Computed values

| formula | case | theory | remark | standard deviation of the site-dependent formation energy for the charge state q = -1 [eV] |
|---|---|---|---|---|
| F at an interstitial site in low-density amorphous InGaZnO4, ρ = 5.24 g cm⁻³ | EF at the CBM, referenced to ½F2 | HSE06 (relaxed in HSE06) | a learned potential made the glass; not checked against measurements | 0.26 |